We ran HSE06 on LiPtPd2 [P4/mmm] (on the lattice of MgPtPd2) and found that its density of states N(E) averaged over approximately EF ± 0.2 eV is 0.659 states/eV per atom, its average band velocity magnitude at EF is 4.238 10⁵ m/s, its shear modulus (VRH average) is 37.24 GPa, its Young's modulus E in the Hill approximation is 99.39 GPa, its elastic stiffness constant C11 is 132.6 GPa and its elastic stiffness constant C12 is 65.79 GPa.

We ran LDA on tetragonal HfNi6Sb [P4/mmm, #123] and found that its density of states N(E) averaged over approximately EF ± 0.2 eV is 0.478 states/eV per atom.

When B2 IrAl [Pm-3m] (+1.5% uniaxial strain along [001]) is calculated with r²SCAN (remark: doubtful: the average over energy may be far from the value at the Fermi level itself, and can even change the other way), the density of states N(E) averaged over approximately EF ± 0.2 eV is 0.310 states/eV per atom.

When rhombohedral CaCu2Al [R-3m, #166] (on the lattice of BaCu2Al) is calculated with r²SCAN, the density of states N(E) averaged over approximately EF ± 0.2 eV is 0.446 states/eV per atom, the average band velocity magnitude at EF is 7.554 10⁵ m/s, the shear modulus (VRH average) is 17.22 GPa, the Young's modulus E in the Hill approximation is 42.91 GPa, the elastic stiffness constant C11 is 116.9 GPa and the elastic stiffness constant C12 is 30.58 GPa.

When orthorhombic La4GeSi3 [Pmm2, #25] is calculated with PBEsol, the density of states N(E) averaged over approximately EF ± 0.2 eV is 0.899 states/eV per atom.

When orthorhombic MoAg2 [Cmcm, #63] is calculated with PBEsol, the density of states N(E) averaged over approximately EF ± 0.2 eV is 0.891 states/eV per atom.

We ran OFR2 on cubic WIrNi4 [F-43m, #216] and found that its density of states N(E) averaged over approximately EF ± 0.2 eV is 1.064 states/eV per atom.

When TeO2Br2 [P4/mmm] is calculated with rMGGAC, the density of states N(E) averaged over approximately EF ± 0.2 eV is 0.434 states/eV per atom.

We ran HSE06 on tetragonal PtCdIn [P4/nmm, #129] and found that its density of states N(E) averaged over approximately EF ± 0.2 eV is 0.407 states/eV per atom.

In experiments on Mn3Ir (phase not stated), the ordered moment is 2.6 μB (for Mn). We ran PBEsol on tetragonal Mn3Ir [I4/mmm, #139] and found that its density of states N(E) averaged over approximately EF ± 0.2 eV is 1.387 states/eV per atom, its spin polarisation of the electronic states near the Fermi level is 7.46 % and its maximum spin magnetic moment on a single atom is 0.511 μB.

When FePd2Ni [P2/m] is calculated with LDA, the density of states N(E) averaged over approximately EF ± 0.2 eV is 1.035 states/eV per atom, the average band velocity magnitude at EF is 2.884 10⁵ m/s, the spin polarisation of the electronic states near the Fermi level is -69.17 % and the maximum spin magnetic moment on a single atom is 2.961 μB.

We ran SOGGA11 on orthorhombic Ag7Ni2 [Fmmm, #69] and found that its density of states N(E) averaged over approximately EF ± 0.2 eV is 0.646 states/eV per atom and its relative energy vs. the I4/mmm polymorph is 13.12 meV atom⁻¹.

When cubic CrCu7 [Fm-3m, #225] is calculated with vdW-DF2, the density of states N(E) averaged over approximately EF ± 0.2 eV is 0.356 states/eV per atom, the spin polarisation of the electronic states near the Fermi level is -27.94 % and the maximum spin magnetic moment on a single atom is 3.552 μB.

We ran AM05 on orthorhombic TaCu2 [Immm, #71] and found that its density of states N(E) averaged over approximately EF ± 0.2 eV is 0.372 states/eV per atom and its average band velocity magnitude at EF is 4.738 10⁵ m/s.

When tetragonal dizirconium silicide [I4/mcm, #140] (+0.75% uniaxial strain along [001]) is calculated with rMS-RPBEl, the density of states N(E) averaged over approximately EF ± 0.2 eV is 0.543 states/eV per atom, the strain energy is 0.728 meV atom⁻¹ and the uniaxial stress σ (positive in tension) is 1.522 GPa.

We ran vdW-DF-cx on orthorhombic Mn4Fe2GaSn [Pmmm, #47] and found that its density of states N(E) averaged over approximately EF ± 0.2 eV is 0.904 states/eV per atom, its spin polarisation of the electronic states near the Fermi level is 18.02 % and its maximum spin magnetic moment on a single atom is 2.264 μB.

When Y2FeO4 [I4/mmm] is calculated with LDA, the density of states N(E) averaged over approximately EF ± 0.2 eV is 0.284 states/eV per atom, the spin polarisation of the electronic states near the Fermi level is -65.88 % and the maximum spin magnetic moment on a single atom is 2.026 μB.

When Nb7Cu [I4/mmm] is calculated with LDA (VWN), the density of states N(E) averaged over approximately EF ± 0.2 eV is 1.054 states/eV per atom.

We ran PBEsol on orthorhombic Fe2Ir [Cmcm, #63] (remark: not the ground state) and found that its density of states N(E) averaged over approximately EF ± 0.2 eV is 1.217 states/eV per atom and its maximum spin magnetic moment on a single atom is 0.000 μB.

When V2CoGa [Immm] (+3.38% shear strain between [001] and [010]) is calculated with vdW-DF2, the density of states N(E) averaged over approximately EF ± 0.2 eV is 1.099 states/eV per atom, the average band velocity magnitude at EF is 2.323 10⁵ m/s, the strain energy is 3.259 meV atom⁻¹ and the shear stress σs is 2.334 GPa.

We ran LDA on Ba2In5Al3 [P-4m2] (at 1 GPa) (remark: doubtful) and found that its density of states N(E) averaged over approximately EF ± 0.2 eV is 0.285 states/eV per atom.

When hexagonal Hf6CuGa2 [P-62m, #189] (at 8 GPa) is calculated with TPSS, the density of states N(E) averaged over approximately EF ± 0.2 eV is 0.905 states/eV per atom.

We ran WC on trigonal VWSiC3 [P3m1, #156] and found that its density of states N(E) averaged over approximately EF ± 0.2 eV is 0.447 states/eV per atom.

We ran optB88-vdW+SOC on tetragonal Ti2Co [I4/mmm, #139] and found that its density of states N(E) averaged over approximately EF ± 0.2 eV is 0.870 states/eV per atom, its maximum spin magnetic moment on a single atom is 0.245 μB and its maximum on-site orbital magnetic moment (absolute value) is 0.008 μB.

We ran PBEsol on triclinic CuNiCl3I [P1, #1] (remark: not the ground state) and found that its density of states N(E) averaged over approximately EF ± 0.2 eV is 0.587 states/eV per atom, its spin polarisation of the electronic states near the Fermi level is -42.59 % and its maximum spin magnetic moment on a single atom is 1.426 μB.

We ran PBEsol on tetragonal MoZn [I4/mmm, #139] (-1% biaxial strain in the (100) plane) and found that its density of states N(E) averaged over approximately EF ± 0.2 eV is 0.384 states/eV per atom, its strain energy is 3.178 meV atom⁻¹ and its half-trace of the in-plane stress tensor (compression negative) is -3.501 GPa.

When MAX-phase Ta2GaC (-1% biaxial strain in the (0001) plane) is calculated with BLYP, the density of states N(E) averaged over approximately EF ± 0.2 eV is 0.429 states/eV per atom, the strain energy is 2.254 meV atom⁻¹ and the half-trace of the in-plane stress tensor (compression negative) is -2.451 GPa.

We ran r²SCAN on rhombohedral Sc4RhCu2Pb [R-3m, #166] (on the lattice of Sc4RhCu2Ga) and found that its density of states N(E) averaged over approximately EF ± 0.2 eV is 0.665 states/eV per atom.

When monoclinic Mn2Fe2Pt3 [Cm, #8] (on the lattice of Mn2Fe2Co3) is calculated with PBEsol (remark: doubtful: a control may not isolate what it is meant to, or may not be quite as described), the density of states N(E) averaged over approximately EF ± 0.2 eV is 1.018 states/eV per atom, the spin polarisation of the electronic states near the Fermi level is 2.85 % and the maximum spin magnetic moment on a single atom is 0.833 μB.

When orthorhombic EuAu [Cmcm, #63] is calculated with PBEsol (remark: doubtful: the average over energy may be far from the value at the Fermi level itself, and can even change the other way), the density of states N(E) averaged over approximately EF ± 0.2 eV is 2.331 states/eV per atom.

When orthorhombic Hf2WC2N [Imm2, #44] is calculated with MS-PBEl, the density of states N(E) averaged over approximately EF ± 0.2 eV is 0.303 states/eV per atom.

When tetragonal In2BiS [P4/mmm, #123] is calculated with GAM, the density of states N(E) averaged over approximately EF ± 0.2 eV is 0.426 states/eV per atom and the average band velocity magnitude at EF is 8.077 10⁵ m/s.